DFT results

Calculations on the elementary step CH3CH2CH3* + * → CH3CH2CH2* + H* on C54-TiSi2(111) with Si termination with harmonic transition-state theory on RPBE//rev-vdW-DF2 (remark: the reactant is unbound in this method, so this means little) yield a log10(kf/s⁻¹) at 200 °C of -4.9, a log10(kf/s⁻¹) at 300 °C of -2.1 and a log10(kf/s⁻¹) at 400 °C of 0.0.

Calculations on a Si atom (bonded to 2 O at 1.61 to 1.66 Å, 1 N at 1.75 Å and 1 Si at 2.45 Å; 1.4 Å from the defect's centre; 1.3 Å into the amorphous SiO2 from the interface at the Si face (0001) of 4H-SiC) at an O vacancy (charge 0; 0.9 Å into the amorphous SiO2 from the interface at the Si face (0001) of 4H-SiC) in a stack of nitrided SiO2 layer on the basal faces of 4H-SiC with HSE06 ΔSCF (remark: atoms' shifts narrowly missed their lab check; one small model of the interface; the frozen core made Si's shifts 12% too large in test molecules) yield a Si 2p binding energy shift with respect to the same atom without the defect of -0.75 eV.